Task: estimate the r²SCAN result for Rb2HgF6 in I4/mmm.
Answer: theoretical band gap 1.21 eV

Q: What does GGA-PBE give for monoclinic LuZrCl₇ in P2₁/m?
A: The magnetic moment is 0.00 Bohr magnetons per atom.

Task: estimate the GGA-PBE result for tetragonal SrMnH₈ in P4₂/nmc.
Answer: formation energy per atom -0.13 eV atom⁻¹

Q: What does r²SCAN give for rhombohedral perovskite CsGeBr₃?
A: The ρ is 4.03 g/cm³, the formation energy with respect to competing phases is -30 meV atom⁻¹ and the cohesive energy (E_coh) is 2.95 eV atom⁻¹.

Task: estimate the vdW-DF3-opt2 result for rhombohedral LiCdCl₃ in R3̄m.
Answer: mean atomic volume 24.9 A^3/atom

Q: What does r2SCAN+rVV10 give for monoclinic Na₂Tl₁₀O₅Cl₂ in P2/m?
A: The magnetic moment is 0.00 Bohr magnetons per atom.

Q: What does r2SCAN+U give for Rb2CoF4 in I4/mmm?
A: The formation energy per atom is -2.76 eV atom⁻¹.

Task: estimate the r2SCAN+rVV10 result for tetragonal Cs₄ZnSbCl₃ in P4/nmm.
Answer: magnetic moment 0.00 Bohr magnetons per atom